unsupported w-AlN(0001) film (P6_3mc, 6 cation layers), 2×2 slab, positive and negative faces covered with NH₂⁻ and H⁺, respectively, at 4 per 33 Å² each by r²SCAN+rVV10 (remark: not checked against measurements; unsure, as the film's gap is nearly or fully closed in r2SCAN+rVV10; rough) -> singlet-to-triplet excitation energy 1.0 eV
a free-standing (111) film of 5 cation layers cut from polar orthorhombic (Pca21) ZrO2, polar axis c, with 1 × (O replaced by N on the positive face and O replaced by F on the negative face) per 46 Å² cell by r²SCAN+rVV10 (remark: not checked against measurements; rough) -> singlet-to-triplet excitation energy 4.3 eV
polar o-phase (Pca21) Hf₀.₅Zr₀.₅O₂ (111) film with 5 layers of metal ions and vacuum on both sides, P ∥ c, alternating Hf/Zr planes, 1 O_ads (peroxo) per face per 45 Å² by r²SCAN+rVV10 (remark: not checked against measurements; rough) -> singlet-to-triplet excitation energy 3.2 eV
polar o-phase (Pca21) HfO₂ (100) film with 6 layers of metal ions and vacuum on both sides, polar axis [001], 1 added O (peroxo) per side per 25 Å² cell by r²SCAN+rVV10 (remark: not checked against measurements; rough) -> singlet-to-triplet excitation energy 3.9 eV
unsupported w-ZnO(0001) film (P6_3mc, 4 cation layers), 2×2 cell, with 1 × (O²⁻ added on the positive face and O²⁻ taken off on the negative face) per 36 Å² cell by r²SCAN+rVV10 (remark: not checked against measurements; rough) -> singlet-to-triplet excitation energy 2.1 eV
a free-standing (100) film of 8 cation layers cut from rock salt (Fm-3m) MgO, 2×2 cell, with 1 × (O added as a peroxide) on each face per 35 Å² cell by r²SCAN+rVV10 (remark: not checked against measurements; rough) -> singlet-to-triplet excitation energy 3.9 eV